1. AlScZr (I4mm, no. 107): GGA-PBEsol (remark: without LO-TO splitting) highest Γ-point phonon frequency 287 cm^-1